r2SCAN+rVV10 gives the band of the bend of CH bonded to two C and Mg (the 4th highest in wavenumber of 4 such; 3 modes per cell) at the reacting site after the step O-SiMe3* + MgCp2 → O-Mg(C5H5)* + Si(C5H5)Me3 (earlier: SiMe3(NMe2) binds at O-H and loses NMe2 as HNMe2) on alpha-cristobalite SiO2 (101) surface carrying 4.9 × 10¹⁴ single silanols/cm² (cell covering 1.6 square nanometres) (remark: such values missed their lab check in r2SCAN+rVV10; the product may have lower forms) a harmonic wavenumber of the band's lowest mode of 762 cm-1, a harmonic wavenumber of the band's highest mode of 795 cm-1, a harmonic wavenumber (as seen by a field normal to the surface) of 794 cm-1 and a harmonic wavenumber (as seen by a field parallel to the surface) of 773 cm-1.